Simulation summary

r2SCAN predicts that the point defect Mo_Ta in LiNa2S4Ta in P-42m (1 of 4 replaced) has a total spin magnetic moment of the cell of 1 μB and a largest local spin magnetic moment μ_spin of 0.732 μB.
r2SCAN predicts that the point defect Mn_Hf in ordered Hf0.5Ti0.5Rh3 in P4/mmm (1 of 4 replaced) (remark: doubtful) has a total spin magnetic moment of the cell of 2.491 μB and a largest local spin magnetic moment μ_spin of 3.864 μB.
r2SCAN gives the neutral point defect Al_As (site 5 of 5) in Al5As5GaP in Pmm2 (24 atoms per supercell) (remark: doubtful: the moment doesn't fit the electron count, so bands are partly filled on this k-mesh) a total spin magnetic moment of the cell of 1 μB and a largest local spin magnetic moment μ_spin of 0.197 μB.
r2SCAN+D3(BJ)-ATM gives Br substituting for Se (site 3 of 4) in In8Te3Se4S in P3m1 (1 in 12) (remark: doubtful: the moment doesn't fit the electron count, so bands are partly filled on this k-mesh) a total spin magnetic moment of the cell of 0.627 μB and a largest local spin magnetic moment μ_spin of 0.037 μB.
r2SCAN gives a neutral Ni vacancy in Ni4CuIn in F-43m (24-atom cell) (remark: doubtful) a total spin magnetic moment of the cell of 5.584 μB.
PBEsol gives the point defect Sn_Ta in M-type gadolinium tantalate (1 of 4 replaced) a total spin magnetic moment of the cell of 27 μB and a largest local spin magnetic moment μ_spin of 6.853 μB.
BLYP predicts that the point defect Au_Sn in Sr2SnO4 (strontium orthostannate) in P42/ncm (1 of 4 replaced) (remark: doubtful: the moment doesn't fit the electron count, so bands are partly filled on this k-mesh) has a total spin magnetic moment of the cell of 0.778 μB and a largest local spin magnetic moment μ_spin of 0.292 μB.
DD-r2SCANH gives Cu substituting for Ni in ilmenite NiTiO3 in R-3 (25% Cu) (remark: not the ground state) a total spin magnetic moment of the cell of 7 μB and a largest local spin magnetic moment μ_spin of 1.711 μB.
r2SCAN gives a neutral H interstitial in La2Y3LuO9 in P3m1 (45-atom cell) a total spin magnetic moment of the cell of 1 μB and a largest local spin magnetic moment μ_spin of 0.091 μB.
r2SCAN+D3(BJ) predicts that the neutral point defect v_Ga in GaI2 (gallium diiodide) in C2/m (24 atoms per supercell) (remark: doubtful) has a total spin magnetic moment of the cell of 0.499 μB and a largest local spin magnetic moment μ_spin of 0.070 μB.
r2SCAN+D3(BJ) gives the neutral point defect v_Y in a sheet of I6InY (32 atoms per supercell) a total spin magnetic moment of the cell of 3 μB and a largest local spin magnetic moment μ_spin of 0.379 μB.
PBEsol predicts that the point defect Si_N in cubic copper nitride (11.1% Si doping) (remark: doubtful: the moment doesn't fit the electron count, so bands are partly filled on this k-mesh) has a total spin magnetic moment of the cell of 0.556 μB and a largest local spin magnetic moment μ_spin of 0.073 μB.
TASK gives the neutral point defect Cr_Ag in Ag2Cr3S8Ta in R-3m (28 atoms per supercell) a total spin magnetic moment of the cell of 22.93 μB and a largest local spin magnetic moment μ_spin of 3.983 μB.
MS1 predicts that the neutral point defect v_Nb in FeNb2PtSn2 in I-42d (24 atoms per supercell) has a total spin magnetic moment of the cell of 5 μB and a largest local spin magnetic moment μ_spin of 1.814 μB.
r2SCAN predicts that the point defect Ag_Zn (site 2 of 2) in α-zinc orthovanadate (1 of 6 replaced) has a total spin magnetic moment of the cell of 1 μB and a largest local spin magnetic moment μ_spin of 0.474 μB.
LDA gives the neutral point defect C_Cl in a sheet of CoC4N2H4Cl2 (26 atoms per supercell) a total spin magnetic moment of the cell of 3 μB and a largest local spin magnetic moment μ_spin of 1.421 μB.
SCAN+rVV10 gives the point defect Ni_Li in LiNbO2 (lithium niobite) in P63/mmc (1 of 8 replaced) a total spin magnetic moment of the cell of 1 μB and a largest local spin magnetic moment μ_spin of 1.187 μB.
PBEsol+SOC predicts that the point defect Ca_Mg in Ce2Cu2Mg in P4/mbm (1 of 6 replaced) (remark: doubtful) has a total spin magnetic moment of the cell of 1.829 μB.
rSCAN gives a neutral Sc vacancy in ScAl5N6 in P-4m2 (48-atom cell) a total spin magnetic moment of the cell of 1 μB and a largest local spin magnetic moment μ_spin of 0.172 μB.
LAK predicts that the point defect N_O (4-fold site) in C2NaO2 in P21/c (12.5% N doping) has a total spin magnetic moment of the cell of 1 μB and a largest local spin magnetic moment μ_spin of 0.449 μB.
SCAN+rVV10 gives the point defect Mo_Pt (site 3 of 3) in PtS (platinum(II) sulfide) in P42/m (1 of 16 replaced) a total spin magnetic moment of the cell of 3.926 μB and a largest local spin magnetic moment μ_spin of 2.760 μB.
optB86b-vdW gives Cd substituting for Bi in Bi2Ge3O9 in P63/m (1 in 4) a total spin magnetic moment of the cell of 0.960 μB and a largest local spin magnetic moment μ_spin of 0.135 μB.
rVV10 gives the point defect Li_Hf in 1T-hafnium disulfide (1 of 9 replaced) (remark: doubtful: the moment doesn't fit the electron count, so bands are partly filled on this k-mesh) a total spin magnetic moment of the cell of 1.472 μB and a largest local spin magnetic moment μ_spin of 0.149 μB.
MS1 gives the neutral point defect v_H (site 2 of 2) in AlCsF4H4O2 in C2/c (24 atoms per supercell) a total spin magnetic moment of the cell of 1 μB.